Calculated properties

LDA gives a sheet of PbSnSSe (Pm) (2 layers) (remark: doubtful: the gap is so narrow that the bands may be crossed or inverted) a calculated minimum direct band gap of 0.393 eV. vdW-DF-cx gives a 2D slab of ZnLiCl₃ (C2/m) (thickness 1 layer) a calculated minimum direct band gap of 4.811 eV. LDA gives Cs₃H₂F (I4/mmm) a calculated minimum direct band gap of 2.306 eV. HSE gives the CuKTe(112̄0) surface (P6̄m2) (11.0 Å thin film) a calculated minimum direct band gap of 2.187 eV.